crystal, space group, system, theory, remark, result
"•N≡Ga3 dangling bond with an added F, near the interface of Al₂O₃ on Al₀.₂₅Ga₀.₇₅N(0001)", -, "interface 2 (Al₂O₃ on N-polar Al₀.₂₅Ga₀.₇₅N(000-1)), 1.2 Å into the Al₀.₂₅Ga₀.₇₅N", HSE06, one site in one model; shallow levels aren't counted; a lower structure may be missing; the passivant doesn't stay bonded at the defect; the defect moves or rebonds away from this site; its depth differs with its charge, preferred charge state in the p-type limit (Fermi level at the Al₀.₂₅Ga₀.₇₅N VBM) 0.00 e; stable charge q at the Al₀.₂₅Ga₀.₇₅N conduction-band edge Fermi level position -2 e
bare GaN(10-10), -, "ordered monolayer of the phosphonic acid C10H6F17O3P (R-PO(OH)2 → RPO3H* + H*, R = 1H,1H,2H,2H-perfluorodecyl, H* on a surface anion), 3.04 molecules per nm², 1 per cell", rev-vdW-DF2, "protons moved, so the layer isn't quite the equation's product", "number of gauche defects in the tails 0 per cell; average number of bonds to the surface 2 per molecule; avg. bond length, adsorbate O to substrate Ga 1.85 Å"
gaseous BF(OH), -, name: fluoro(hydroxo)boron, G0W0@ωB97X-D3(BJ)//ωB97X-D3(BJ), not checked against measurements, "binding energy of occupied level 7, counted from the highest, with levels of like energy grouped 18.8 eV; binding energy of occupied level 8, counted from the highest, with levels of like energy grouped 20.7 eV; binding energy of occupied level 9, counted from the highest, with levels of like energy grouped 33.2 eV; binding energy of occupied level 10, counted from the highest, with levels of like energy grouped 38.3 eV"
"ZrSSe-on-SnSe₂ bilayer, with the ZrSSe layer ordered S-Zr-Se upward, going from AbC AcB to AbC BaC stacking by sliding", -, "stacking order: bottom → top, anions: uppercase, in-plane lattices: strained to match", LDA, not checked against measurements, peak interlayer shear stress out of AbC BaC stacking 398 MPa
(101) surface of α-cristobalite SiO₂ with a single-silanol density of 4.9 nm⁻², -, "O atom (in Cl2H2O2W; bonded to H and W; accepting an H bond from O; one of 2 alike) of the adsorbed product of the step O-WCl3(OH)* + H2O → O-WCl2(OH)2* + HCl (earlier: WCl5 binds at O-H and loses Cl as HCl, then H2O replaces the grafted group's Cl with OH, releasing HCl), θ = 0.61 nm⁻²", r2SCAN on r2SCAN+rVV10 geometries, the product may have lower forms, "O Bader charge (ground state) -1.17 e; final-state Bader charge of O, including the core-hole charge -0.81 e; adsorbate's uptake of Bader electrons in response to core ionisation (overstates the charge transfer) 0.18; peak-to-peak variation of the initial-state oxygen 1s shift among like atoms 0.11 eV"
crystalline AlF₃, R-3c, etch reaction AlF3(s) + 3 Hacnac(g) → Al(acnac)3(g) + 3 HF(g) (acnac = 4-iminopent-2-en-2-olate), rev-vdW-DF2//r2SCAN+rVV10, only r2SCAN+rVV10 has a lab check's verdict, overall reaction energy per removed atom 2.64 eV
"Ge(100)-(2×1), with one H on each dimer atom", -, "etch step (*Ge)2GeH2 → the surface without it + GeH2(g) (GeH2 leaving; once the site has reacted with 1 H2), 1.28 nm² cell", r2SCAN+rVV10, this method missed its lab check on barriers; a lower path may exist; no saddle was found, reaction barrier 3.99 eV
the reaction Hf(NH2)(Cp)* → Hf(Cp)* + NH2* on Hf/N-terminated HfN(100), -, -, r2SCAN+rVV10//rev-vdW-DF2, the same calculation in rev-vdW-DF2 missed its lab check, barrier height from the adsorbed reactant to the transition state 1.53 eV
amorphous oxide of In and Zn in the atomic ratio 1:2, -, "Zn atom (bonded to 4 O; 3.19 Å from the defect) at an O vacancy with one H 2.5 Å away (charge -1; as H on metal; the missing O was bonded to 1 In and 3 Zn; the metals nearest to the vacant site are In at 1.6 Å, Zn at 1.8 Å, Zn at 1.8 Å, Zn at 2.1 Å and In at 3.4 Å)", LAK on r2SCAN geometries, "such values missed their lab check; a learned potential made the glass; it may ionize in a larger cell; metals trap two of the electrons, and in HSE06 such forms are almost never as stable as charge +1", zinc-67 quadrupolar coupling C_Q 22.1 MHz
reaction Si₃H₈* → SiH₃SiH₂SiH₂* + H* on Si-terminated MnP-type RhSi(011) (axes b < a < c) precovered with 8.8 Cl per nm², -, 1.58 nm² of surface per periodic cell, RPBE//rev-vdW-DF2, "the barrier may be too low, as DFT didn't follow the whole path; the clean surface was searched harder than the layer", "coverage-induced shift of the transition-state energy from its clean-surface value, both relative to the gas phase 0.82 eV"
cleavage of CH₃C(CH₂)NH₂* into CH₃C(CH)NH₂* and H* on the Al/Cu-terminated (101) surface of θ-phase CuAl₂, -, -, rev-vdW-DF2, -, "breaking C-H bond distance at the TS 1.68 Å; magnitude of the imaginary vibrational wavenumber at the saddle point, slab kept rigid 1063 cm^-1; net Bader charge of the adsorbate at the transition state -0.47 e; zero-point energy correction to the forward activation energy -0.17 eV"
rutile (TiO₂), -, "iridium substitutional on titanium, defect charge of -1", r2SCAN, such values missed their lab check, O 1s binding-energy shift from the defect-free crystal in the initial-state approximation (average of 6 atoms 2.0 Å from the defect center) 0.35 eV; O 1s binding-energy shift from the defect-free crystal in the initial-state approximation (average of 4 atoms 3.5 Å from the defect center) -0.01 eV; O 1s binding-energy shift from the defect-free crystal in the initial-state approximation (average of 3 atoms 3.6 Å from the defect center) -0.02 eV
bond scission in SiBr₃CH₃* yielding SiBr₂CH₃* + Br* on Si-terminated HfSi(210) (axes chosen so that b < c < a), -, -, harmonic transition-state theory on optB88-vdW//rev-vdW-DF2, the same calculation in rev-vdW-DF2 missed its lab check on barriers; the saddle is mainly another motion than the bond's breaking, "log10 of the forward rate constant in s⁻¹ at 200 °C 10.3; log10 of the forward rate constant in s⁻¹ at 300 °C 10.6; log10 of the forward rate constant in s⁻¹ at 400 °C 10.9; log10 kb (s⁻¹ per site, unit coverages) at 300 °C -8.2; log10 of the reaction probability per incident gas molecule at 300 °C 0.0"
polar orthorhombic (Pca21) ZrO2 with La on 9.38% of the cation sites and V on 9.38% of the cation sites, -, "stress-free, one quasi-random Zr26La3V3O64 cell, lowest unconstrained path found for polarization reversal in 32 formula units", r2SCAN+rVV10, the polar phase is strongly distorted, volume per cation site (TS) 34.94 Å^3; theoretical VBM–CBM gap (at the transition state) 2.20 eV
amorphous oxide of Ga and Zn in the atomic ratio 5:1, -, "O atom (bonded to 2 Ga and 1 Zn; 3.14 Å from the defect) at interstitial H (charge -1; as a hydroxyl; nearest metals Ga at 2.4 Å, Ga at 2.5 Å, Zn at 2.8 Å, Ga at 2.9 Å and Ga at 3.0 Å)", HSE06 on r2SCAN geometries, such values missed their lab check; a learned potential made the glass; metals trap two of the electrons; includes a lasting rearrangement of the glass, C_Q(¹⁷O) 5.62 MHz
added Ru atom in a-Ge₂As₃Se₅, -, "charge state q = -1, electron chemical potential at midgap, average over the cells' most stable sites", HSE06 on r2SCAN geometries, not checked against measurements; a learned potential made the glass; the guest binds to a flaw of the glass in some cells; the glass settled further in some cells, dissolution energy with respect to a free Ru atom -5.32 eV
clean (110) surface of tungsten, -, "O atom (in C11H10Co2O5; bonded to C, and to 2 W of the surface) of the adsorbed product of the step CCTBA → CO* + C11H10Co2O5* (CCTBA dissociates at its Co-C bond), θ = 0.88 nm⁻²", r2SCAN on r2SCAN+rVV10 geometries, the product may have lower forms, "O Bader charge (ground state) -1.16 e; final-state Bader charge of O, including the core-hole charge -0.76 e; adsorbate's uptake of Bader electrons in response to core ionisation (overstates the charge transfer) 0.83"
"layered hexagonal phase of GaN containing calcium at 33.3% and niobium at 16.7% of the cation sites, constrained to stay flat", -, "zero stress, one Ga₂₄Ca₁₆Nb₈N₄₈ special quasirandom structure (SQS)", r2SCAN, not checked against measurements, relative energy (wurtzite phase = 0) 126.9 meV per formula unit
ceria (CeO₂), No. 225, vanadium substitutional on cerium, r2SCAN with HSE06 band edges, this method missed its lab check, max. stable charge state q 2 e; lower limit of the stable charge states -1 e
Si(001) with an overlayer of SiO₂, -, Si atom (bonded to 1 H at 1.45 Å and 3 O at 1.62 to 1.65 Å; bonded to the added H; 1.9 Å into the amorphous SiO2 from the interface) at a regular Si-Si bond with added 2 H (charge 0; 1.2 Å into the amorphous SiO2 from the interface) in a stack, PBEsol ΔSCF on HSE06 geometries, atoms' shifts narrowly missed their lab check; one small model of the interface; the frozen core made Si's shifts 12% too large in test molecules; includes this model's interface dipole, "Si 2p BE shift (zero at the mean line inside defect-free Si) 2.94 eV; ΔE_init(Si 2p) relative to the mean binding energy inside the defect-free Si 1.06 eV; Si 2p final-state shift, referenced to the mean peak position in the interior of the pristine Si 1.88 eV"
orthorhombic Ta₃N₅, -, potassium in an interstitial position, r2SCAN, -, QTAIM charge of the K atom with the defect in the +1 charge state 0.70 e
gas-phase protolysis Mo(N(CH₃)₂)4 + HCOOH → Mo(N(CH₃)₂)3(HCOO) + HN(CH₃)₂, -, -, ωB97X-D3(BJ), -, ΔS of reaction at 1 bar and 298 K 0.6 J/(mol K); zero-point energy correction to the reaction enthalpy 6.6 kJ mol⁻¹
V_O–H pair near the amorphous SiO₂/β-Ga₂O₃(-201) heterointerface, -, "interface 1, 1.0 Å deep in β-Ga₂O₃", HSE06, one site in one model; the passivant doesn't stay bonded at the defect; its depth differs with its charge; not checked against measurements, "binding energy of H relative to a free H atom (positive if bound), charge state +1 before and after binding 4.39 eV; binding energy (positive if bound) relative to a free H atom (Fermi level at the CBM of β-Ga2O3) 2.47 eV"
gas-phase proton-transfer reaction WH₂Br₃ + H₂ → WH₃Br₂ + HBr, -, -, transition-state theory with Eckart tunneling on ωB97M-V//ωB97X-D3(BJ), this method missed its lab check on rates; strong spin-orbit coupling is left out, log₁₀ of the second-order rate constant (cm³ molecule⁻¹ s⁻¹) in the infinite-pressure limit at 100 °C -26.7; log₁₀ of the second-order rate constant (cm³ molecule⁻¹ s⁻¹) in the infinite-pressure limit at 200 °C -23.6; log₁₀ of the second-order rate constant (cm³ molecule⁻¹ s⁻¹) in the infinite-pressure limit at 300 °C -21.6; log₁₀ of the second-order rate constant (cm³ molecule⁻¹ s⁻¹) in the infinite-pressure limit at 400 °C -20.1